Ag4TeO5 [I4/m], (001) surface, 7.8 Å film | HSE06 | computed VBM–CBM gap 1.39 eV
Ba₂AuSe(010) slab [#59], 13.1 Å film | HSE06 | work function 2.38 eV
YPdAuZn₅ [#12] | N12 (remark: doubtful: it includes the strain energy of another functional's geometry) | mixing enthalpy with respect to Immm YAu₂Zn₅ and Immm YPd₂Zn₅ -4.533 meV atom⁻¹
WFe₂Al [#123] | PBEsol | V/N 12.1 A^3/atom
Sn3Ge5Se8 [Cm] | r2SCAN+rVV10 | calculated density 5.610 g cm⁻³ | ⟨d_NN⟩ 2.589 Å | lattice constant a 9.078 Å | cell parameter along the b axis 7.851 Å | cell parameter along the c axis 11.22 Å | conventional unit-cell parameter β 90.15 °
MgTi₂Ir₂, slab model of the (101) surface, about 11 Å thick (on the ordered crystal's own axes), with Co for the outermost Ir | optB88-vdW | work function 3.82 eV
PdAu5In2 [Pbam], Zn substituting for In, 25% Zn | LDA | DOS within ~0.4 eV of E_F 0.344 states/eV per atom
MgCd₂HgS₄ [#6], neutral Hg vacancy, 32-atom cell | SOGGA (remark: doubtful: the moment doesn't fit the electron count, so bands are partly filled on this k-mesh) | computed largest gap near E_F 1.195 eV | computed gap between the highest occupied and lowest unoccupied levels 0.000 eV